a search for surface states (r²SCAN) run on lutetium niobium oxide (Lu₃NbO₇) [C222₁] finished: calculated band gap of the surface at the semilocal level = 3.03 eV
a search for surface states (r²SCAN) run on thallium silver sulfide (TlAgS) [Pnma] (remark: a narrow gap among heavy atoms, without spin-orbit coupling) finished: calculated band gap of the surface at the semilocal level = 0.70 eV
a search for surface states (r²SCAN+rVV10) run on strontium gallium telluride (SrGa₂Te₄) [Cccm] finished: calculated band gap of the surface at the semilocal level = 0.67 eV
a search for surface states (r²SCAN) run on ordered Ga₁.₇₅Al₀.₂₅O₃ [P1̄] finished: calculated band gap of the surface at the semilocal level = 3.11 eV
a search for surface states (r²SCAN, from the crystal's gap and with no slab) run on calcium zinc phosphide (Ca₃Zn₂P₄) [C2/m] (remark: with no slab calculated) finished: calculated band gap of the surface at the semilocal level = 0.00 eV
a search for surface states (r²SCAN+rVV10) run on rock-salt SrPo finished: calculated band gap of the surface at the semilocal level = 1.91 eV
a search for surface states (r²SCAN, from the crystal's gap and with no slab) run on Ca3Bi2O [Cmcm] (remark: with no slab calculated) finished: calculated band gap of the surface at the semilocal level = 0.00 eV
a search for surface states (r²SCAN) run on magnesium cadmium oxide (MgCd₂O₃) [Cmc2₁] (remark: may differ on a face or cut of like energy) finished: calculated band gap of the surface at the semilocal level = 1.16 eV
a search for surface states (r²SCAN) run on Ag₂GeS₃ [Cmc2₁] finished: calculated band gap of the surface at the semilocal level = 0.99 eV
a search for surface states (r²SCAN+rVV10) run on Cu₂CdGeTe₂S₂ [C2] (remark: a narrow gap among heavy atoms, without spin-orbit coupling) finished: calculated band gap of the surface at the semilocal level = 0.44 eV
a search for surface states (r²SCAN) run on thallium yttrium oxide (TlY₃O₆) [Ia3̄] finished: calculated band gap of the surface at the semilocal level = 1.73 eV
a search for surface states (r²SCAN) run on chalcopyrite AgAlTe₂ (remark: may differ on a face or cut of like energy) finished: calculated band gap of the surface at the semilocal level = 1.71 eV
a search for surface states (r²SCAN) run on MgZrN2 [R-3m] finished: calculated band gap of the surface at the semilocal level = 1.32 eV
a search for surface states (r²SCAN+rVV10) run on CdInSbTe [Pmn2₁] (remark: a narrow gap among heavy atoms, without spin-orbit coupling) finished: calculated band gap of the surface at the semilocal level = 0.56 eV
a search for surface states (r²SCAN) run on wurtz-stannite Ag₂CdGeS₄ (remark: may differ on a face or cut of like energy) finished: calculated band gap of the surface at the semilocal level = 1.08 eV
a search for surface states (r²SCAN) run on SrB₂S₄ [P2₁/c] finished: calculated band gap of the surface at the semilocal level = 3.12 eV